Computed values

According to transition-state theory on optB88-vdW//r2SCAN+rVV10 (no better than guessing on published processes), the initial uptake of (1,3-cyclohexadiene)(p-cymene)ruthenium with no inhibitor on wurtzite CoO(0001) with 5.7 bridging OH per nm² (a model of cobalt's native oxide) versus amorphous SiO2 with 4.1 OH per nm² (precursor at 10 Pa) (remark: r2SCAN+rVV10 missed its lab check on sticking probabilities; first steps on ideal surfaces, not a film's selectivity; one patch of a glass that a learned potential made; the limits are for a further step that takes 1 s or no time; the slab has a lower form; this approach missed its lab check on selectivity; this method nearly closes the oxide's gap; uptake on SiO2 may be too low; uptake on oxidised Co is rough) has a lower limit of the base-10 logarithm of the rate of uptake on oxidised Co relative to that on SiO2 at 150 °C of -6.9, a lower limit of the base-10 logarithm of the rate of uptake on oxidised Co relative to that on SiO2 at 250 °C of -6.8, a lower limit of the base-10 logarithm of the rate of uptake on oxidised Co relative to that on SiO2 at 350 °C of -6.4, an upper limit of the base-10 logarithm of the uptake rate on oxidised cobalt relative to SiO2 at 150 °C of 1.0, an upper limit of the base-10 logarithm of the uptake rate on oxidised cobalt relative to SiO2 at 250 °C of 3.4 and an upper limit of the base-10 logarithm of the uptake rate on oxidised cobalt relative to SiO2 at 350 °C of 4.5.